Task: estimate the HISS result for HoH2O2Cl (P21/m).
Answer: maximum local spin moment 3.962 μ_B

Task: estimate the MS2 result for a neutral Si self-interstitial (Si_i) in Mg2Si (P-62m) (supercell size: 54 atoms).
Answer: electronic density of states near the Fermi level (within about 0.4 eV) 0.132 states/eV per atom

Q: What does HSE06 give for the (110) surface of Sn3CdSe4 (P4/mmm) (d_slab = 8.8 Å)?
A: The electron affinity χ is 3.85 eV.

Q: What does HSE12s give for a free-standing 2D crystal of HfLi2Cl6?
A: The electron affinity χ is 3.44 eV.

Task: estimate the PBEsol result for the (010) surface of InLa2Ge (Amm2) (d_slab = 13.9 Å).
Answer: electronic density of states near the Fermi level (within about 0.2 eV) 1.037 states/eV per atom

Q: What does LDA give for a neutral Mo-on-Ti antisite in TiMo7 (R-3m) (32-atom cell)?
A: The electronic density of states near the Fermi level (within about 0.4 eV) is 0.529 states/eV per atom.

Q: What does r2SCAN give for a neutral O self-interstitial (O_i) in IrNb2HfO8 (Cmmm) (vs. pure elements, 24 atoms/cell)?
A: The defect formation enthalpy ΔH_f is -0.34 eV.

Q: What does MACE-MPA-0 (machine-learned potential) give for a substitutional Ni impurity at the Au site (Ni_Au) in Zn2Au4Ce (I4/mmm) (substituted fraction x = 1/16)?
A: The substitutional energy is 0.36 eV.

Q: What does HSE06 give for Cs substituting for Rb (site 1 of 2) in RbSe (P31m) (1 in 18)?
A: The substitutional energy is 0.00 eV.

Task: estimate the SOGGA result for the (100) surface of Pt2ThB2C (I4/mmm) (d_slab = 5.7 Å).
Answer: electronic density of states near the Fermi level (within about 0.2 eV) 0.563 states/eV per atom

Task: estimate the r2SCAN+rVV10 result for the (11-20) surface of CrCsSe2 (R-3m) (d_slab = 5.8 Å) (remark: doubtful: it includes the strain energy of another functional's geometry).
Answer: surface energy σ 0.56 J m⁻²

Task: estimate the r2SCAN+rVV10 result for a substitutional Rh impurity at the In site (Rh_In) in InSiTe3 (P-31m) (substituted fraction x = 1/6).
Answer: theoretical widest DOS gap near the Fermi level E_F 0.723 eV and theoretical energy separation between the highest filled and lowest empty states 0.723 eV

Q: What does PET-OMat-S (machine-learned potential) give for In5P2AsSb2 (Imm2)?
A: The atomic volume is 30.8 Å³ per atom.

Q: What does WC give for MgZr3 (Pmmn)?
A: The theoretical VBM–CBM gap is 0.00 eV.

Q: What does HSE06 give for Re substituting for Zn in ZnTe (P6422) (1 in 12)?
A: The theoretical widest DOS gap near the Fermi level E_F is 0.633 eV, the theoretical energy separation between the highest filled and lowest empty states is 0.633 eV, the cell spin magnetic moment is 1 μ_B and the maximum local spin moment is 0.853 μ_B.
Measurements on undoped ZnTe (cubic, F-43m) find a band gap of 2.25 eV (300 K).

Q: What does rVV10 give for a substitutional Sb impurity at the Se site (Sb_Se) in Sn2HfSe6 (R-3) (substituted fraction x = 1/24) (remark: doubtful: the cell isn't fully relaxed)?
A: The substitutional energy is 0.09 eV.

Q: What does r2SCAN give for a neutral Sc-on-Te antisite in Sc10Ge3Te3 (P-62m) (32-atom cell) (remark: doubtful: the result may have an error that comes from the set-up or the analysis)?
A: The mean outward relaxation of the nearest neighbours around the defect is -0.039 Å.

Task: estimate the PBEsol result for the (001) surface of VIn2O5 (Cmcm) (d_slab = 10.3 Å).
Answer: WF 4.54 eV

Task: estimate the rVV10 result for RuB (P-6m2).
Answer: atomic volume 10.4 Å³ per atom

Task: estimate the PBEsol result for the (10-10) surface of GaNiF6 (R-3) (d_slab = 4.2 Å).
Answer: surface energy σ 0.32 J m⁻²

Q: What does LDA give for the (110) surface of IrTaSi (Pnma) (d_slab = 8.1 Å) (remark: doubtful: it includes the strain energy of another functional's geometry)?
A: The surface energy σ is 3.39 J m⁻².

Q: What does PBEsol give for a neutral Nb-site vacancy (V_Nb) in Mo2NbTaC3 (R3m) (supercell size: 28 atoms)?
A: The electronic density of states near the Fermi level (within about 0.4 eV) is 0.402 states/eV per atom.

Q: What does optB88-vdW give for the (0001) surface of Cu3Rh3Ir (P63/m) (d_slab = 6.5 Å)?
A: The WF is 5.32 eV.

Q: What does HSE06 give for a neutral Au-site vacancy (V_Au) (14-fold site) in InAu3Sc4 (R-3m) (supercell size: 32 atoms)?
A: The electronic density of states near the Fermi level (within about 0.4 eV) is 0.528 states/eV per atom.